Computed values

1. amorphous oxide with a metal composition of In:Ga:Zn = 2:1:1, O atom (bonded to 3 In; 3.26 Å from the defect) at interstitial H (charge +1; as a hydroxyl; nearest metals Ga at 2.3 Å, In at 2.6 Å, In at 2.8 Å, Ga at 3.1 Å and In at 3.2 Å): HSE06 on r²SCAN geometries (remark: such values missed their lab check; a learned potential made the glass; includes a lasting rearrangement of the glass) quadrupole coupling C_Q of ¹⁷O 4.90 MHz